formula & method & Ir-F distance in the transition state (breaking bond) [Å] & magnitude of the transition state's imaginary frequency (rigid slab) [cm-1] & net Bader charge on the adsorbate in the transition state [e] & zero-point correction to the forward barrier [eV] \\
\hline
dissociation of adsorbed IrF into adsorbed Ir and F on Ir(111) & rev-vdW-DF2 & 2.14 & 100 & -0.36 & -0.02 \\